Computed values

[DFT (r2SCAN)] Ru2FeAl in P4/mmm: Ru–Al nearest-neighbor distance = 2.57 Å, Ru–Fe nearest-neighbor distance = 2.57 Å
[r2SCAN+rVV10] dashkovaite (C₂H₆MgO₆): H–O nearest-neighbor distance = 0.98 Å, H–C nearest-neighbor distance = 1.10 Å, C–O nearest-neighbor distance = 1.25 Å, Mg–O nearest-neighbor distance = 2.04 Å
[r2SCAN+rVV10] ZrGeTeSe₃ in Cmc2₁, no. 36: Ge–Se nearest-neighbor distance = 2.46 Å, Te–Se nearest-neighbor distance = 2.55 Å, Zr–Se nearest-neighbor distance = 2.76 Å
[DFT (r2SCAN)] VFeCoZn in F-43m, no. 216: Fe–Zn nearest-neighbor distance = 2.49 Å, V–Co nearest-neighbor distance = 2.49 Å, V–Fe nearest-neighbor distance = 2.49 Å
[r2SCAN+U] Y2W2O7 in C2/m: W–O nearest-neighbor distance = 1.98 Å, Y–O nearest-neighbor distance = 2.19 Å
[r2SCAN+rVV10] GeNb₂Se₄ in P2₁/c, no. 14: Ge–Se nearest-neighbor distance = 2.61 Å, Nb–Se nearest-neighbor distance = 2.63 Å
[DFT (r2SCAN)] Sc₂Tl in P6₃/mmc, no. 194: Sc–Tl nearest-neighbor distance = 2.91 Å, Sc–Sc nearest-neighbor distance = 3.14 Å
[DFT (r2SCAN)] SrCdTl₂ in Fm-3m, no. 225: Cd–Tl nearest-neighbor distance = 3.33 Å, Sr–Tl nearest-neighbor distance = 3.33 Å